Computed values

SrCaAu4O8 (space group I-4) was studied in revPBE, where its effective mass of electrons equals 3.09 m₀.
FeCoPtNi (space group Cm) was studied in DFT-PBEsol, where its E_f equals -0.06 eV atom⁻¹.
Within PET-OMat-S (machine-learned potential), a GaAlN2(11-20) slab (space group P3m1, No. 156) (9.4 Å thick film) is found to have a specific surface energy of 1.95 J/m2.
Within DFT-r2SCAN, a sheet of Hf2ZrSe3S2Te is found to have a VBM depth below vacuum of 5.45 eV.